Simulation summary

compound & symmetry & case & theory & remark & E$_{form}$ [eV per atom] & experiment \\
\hline
SrRuO$_{3}$ & I4/mcm & - & r²SCAN & doubtful: it includes the strain energy of another functional's geometry & -2.1 & - \\
Pt$_{4}$Al$_{3}$Ge & R3 & - & PBEsol & - & -0.9 & - \\
Ba$_{3}$SrF$_{4}$Cl$_{4}$ & I4mm & - & r²SCAN+rVV10 & doubtful: it includes the strain energy of another functional's geometry & -3.7 & - \\
TaZrS$_{4}$ & P2/m & atomically thin sheet, 1L & PET-MAD-S 1.6 (machine-learned potential) & doubtful: it includes the strain energy of another functional's geometry & -1.5 & - \\
In3GaP3As & Cm & - & PBE+D3(BJ)+SOC & doubtful: it includes the strain energy of another functional's geometry & -0.2 & - \\
AlGa$_{4}$AsSb$_{4}$ & Cm & - & PET-OMAD-S (machine-learned potential) & - & -0.1 & - \\
Sb2SeTe2 & Pm & sheet, 1 layer & MACE-MPA-0 (machine-learned potential) & doubtful: it includes the strain energy of another functional's geometry & -0.2 & - \\
Ni$_{3}$CuAuAg$_{3}$Sn$_{4}$ & P2/m & - & BLYP & - & 0.2 & - \\
W$_{2}$MoSi$_{6}$ & C222 & - & PBE & doubtful: it includes the strain energy of another functional's geometry & -0.3 & - \\
ScCu2AlO4 & C2/m & - & PBEsol & - & -2.2 & - \\
K$_{2}$RbBi & Fm-3m & - & PBE & - & -0.4 & - \\
Li$_{4}$MnVCo$_{2}$P$_{4}$ & I-42m & - & SevenNet-l3i5 (machine-learned potential) & - & -0.7 & - \\
Ru$_{2}$FeSn & Fm-3m & - & PBE & doubtful: it includes the strain energy of another functional's geometry & 0.0 & - \\
PtPdGeSi & Pmn2$_{1}$ & - & PBE & doubtful: it includes the strain energy of another functional's geometry & -0.5 & - \\
Sc$_{5}$InN$_{6}$ & C2/m & - & PBE & - & -1.5 & - \\
La$_{2}$ScInO$_{6}$ & P2$_{1}$/c & - & MACE-MPA-0 (machine-learned potential) & - & -3.2 & - \\
SiCO$_{4}$ & C222$_{1}$ & - & PBEsol & - & -1.9 & - \\
BiSb5Te9 & Cm & - & PET-OMat-S+D3(BJ) (machine-learned potential) & - & -0.1 & - \\
Sc$_{3}$Ga$_{2}$N$_{5}$ & C2/m & - & PBE & - & -1.1 & - \\
W$_{2}$Se$_{3}$Te & Pmc2$_{1}$ & atomically thin sheet, 1L & LDA & doubtful: it includes the strain energy of another functional's geometry & -0.4 & - \\
Mo$_{2}$Se$_{3}$Te & - & atomically thin sheet & PET-OMAD-S (machine-learned potential) & - & -0.6 & - \\
Ba$_{2}$TaSnO$_{6}$ & P4/mmm & - & r²SCAN & - & -2.8 & - \\
Ge2ScSb3Se4Te4 & C222 & - & PBE & - & -0.3 & - \\
PtS$_{2}$ & P-3m1 & - & PBEsol & doubtful: it includes the strain energy of another functional's geometry & -0.4 & formation enthalpy = -26.64 kcal/mol (298 K) \\
tetragonal WO$_{3}$ & P4/nmm & - & PBEsol & - & -2.2 & WO3 (P21/c): formation enthalpy = -200.84 kcal/mol (298 K, yellow form) \\
HfZr$_{2}$TiTe$_{8}$ & P2/m & - & PBE+D3(BJ) & - & -0.8 & - \\
Bi2NbVO8 & I-4m2 & - & WC & doubtful: it includes the strain energy of another functional's geometry & -2.0 & - \\
Fe$_{2}$PdCo$_{3}$Ni$_{3}$ & P31m & - & optB88-vdW & doubtful: it includes the strain energy of another functional's geometry & 0.1 & - \\
Na2PtH4 & I4/mmm & - & r²SCAN & - & -0.4 & - \\
Hf$_{4}$Sn$_{2}$SiGeO$_{16}$ & P-4m2 & - & MACE-MPA-0 (machine-learned potential) & - & -2.8 & - \\
BN & P-6m2 & - & PBEsol & doubtful: it includes the strain energy of another functional's geometry & -1.3 & BN (phase not stated): formation enthalpy = -254.1 kJ/mol (298 K) \\
HfNi$_{2}$Si$_{2}$ & I4/mmm & - & PBEsol & - & -0.8 & - \\